Simulation summary

Crystal	Space group	System	Theory	Remark	Result
SiH3Cl adsorbed on β-Si3N4(0001) with 6.0 NH2 and 6.0 NH per nm²	-	coverage 0.67 per nm², intact	HSE06-D3//r2SCAN+rVV10	not checked against measurements	adsorption energy, negative when adsorption is favourable -0.56 eV
clean Ru(0001)	-	reaction [CH3S]* + Ru(EtCp)2 → EtCp* + [CH3S]Ru(EtCp) (Ru(EtCp)2 = bis(ethylcyclopentadienyl)ruthenium) at a full inhibitor layer of methanethiol (bound by MeSH → CH3S* + ½ H2; 6.3 per nm²), 1.57 nm² slab cell, gas phase at 10 Pa	transition-state theory on optB88-vdW//r2SCAN+rVV10	not checked against measurements; from a constrained structure, not a true saddle; with estimated vibrations	base-10 logarithm of the unimolecular rate constant from the adsorbed state in s⁻¹ at 250 °C -27.3
indium gallium oxide (amorphous, 1 In per 1 Ga)	-	In atom (bonded to 5 O; 2.57 Å from the defect) at interstitial H (charge -1; as a hydroxyl; nearest metals Ga at 2.5 Å, In at 2.6 Å, Ga at 2.8 Å, In at 3.2 Å and In at 3.3 Å)	LAK on r2SCAN geometries	such values missed their lab check, which had only other elements; a learned potential made the glass; metals trap two of the electrons, and in HSE06 such forms are almost never as stable as charge +1	C_Q(¹¹⁵In) -144 MHz
CdF2(111) slab	-	reaction Cd(CH3)* + F* + CH4(g) → Cd(CH3)2* + HF(g) at a top Cd atom (originally bonded to 7 F), simulation cell with a 1.50 nm² cross-section parallel to the surface	r2SCAN+rVV10	not checked against measurements; a state may be metastable	reaction energy of the ligand's uptake 2.98 eV
cobalt metal	P6_3/mmc, hexagonal	V at an Co lattice site, (0001)⟨11-20⟩ edge dislocation,, dislocation with 1/3⟨11-20⟩ Burgers vector on the (0001) slip plane, line parallel to ⟨1-100⟩, supercell length 8.7 Å per defect along the line	RPBE	the same calculation in r2SCAN missed its lab check in other metals	binding energy to the dislocation (positive = attractive) 0.07 eV
gaseous WH2Cl2	-	name: dichlorodihydridotungsten	ωB97M-V//ωB97X-D3(BJ)	-	tungsten 5d content of the orbital containing the added electron in the relaxed negative ion 77 %; chlorine 3p content of the orbital containing the added electron in the relaxed negative ion 18 %; RMS radius of the excess-electron orbital in the relaxed anion 1.6 angstrom
P21/c-phase HfO2 with 6.25% of cation sites Al, 6.25% of cation sites Y and 3.12% of O sites vacant to compensate charge	-	fully relaxed Hf28Al2Y2O62 supercell, one special quasi-random structure	hybrid DFT (HSE06)	not checked against measurements	⟨ε_∞⟩ 4.11
V3CP	Cmcm, orthorhombic	r²SCAN meta-GGA geometry, axes labelled b, c, a from longest to shortest	LAK	-	(ρ₀λ)_a, constant mean free path 10.5 ×10⁻¹⁶ Ω m²; ρλ along the b axis at constant λ 20.9 ×10⁻¹⁶ Ω m²; c-axis ρ₀λ figure of merit in the constant-mean-free-path approximation 8.46 ×10⁻¹⁶ Ω m²; ρλ product (constant mean free path, from the direction-averaged conductivity) 11.5 ×10⁻¹⁶ Ω m²
ScAl	Pm-3m	Sc vacancy	PBEsol + defect scattering theory	not checked against measurements	residual resistivity per atomic percent in the dilute limit 13.5 μΩ cm per at.%
a Si dangling bond (backed by three O) near the interface of SiO2 on Si0.75Ge0.25(001) strained to Si	-	3.6 Å into the amorphous SiO2 from interface 2, total charge 0, reaction: Si-H → bare Si + H on a nearby anion	HSE06 + transition-state theory with a kT/h prefactor	one path at one site in one model; this method missed its lab check	log₁₀ of the forward reaction rate (s⁻¹) including zero-point energy at 125 °C -33.5; log₁₀ of the forward reaction rate (s⁻¹) including zero-point energy at 400 °C -14.3; log10(k_reverse [s⁻¹]) at 125 °C, incl. ZPE -1.6; log10(k_reverse [s⁻¹]) at 400 °C, incl. ZPE 4.6
amorphous InGaZnO4 quenched at 270 K/ps	-	O atom (bonded to 2 In, 1 Ga and 1 Zn; 3.43 Å from the defect) at an O vacancy (charge +2; the missing O was bonded to 3 In and 1 Ga; nearest metals In at 2.0 Å, In at 2.2 Å, Ga at 2.8 Å, In at 2.8 Å and In at 3.5 Å)	LAK on r2SCAN geometries	such values missed their lab check; a learned potential made the glass; the structure isn't a minimum in HSE06; includes a lasting rearrangement of the glass	¹⁷O C_Q 3.79 MHz
the gas-phase reaction SiCl3(NHEt) → SiCl3(NH2) + C2H4	-	-	ωB97M(2)//PBE0-D3(BJ)	not checked against measurements	reaction enthalpy at 298 K 73.3 kJ mol⁻¹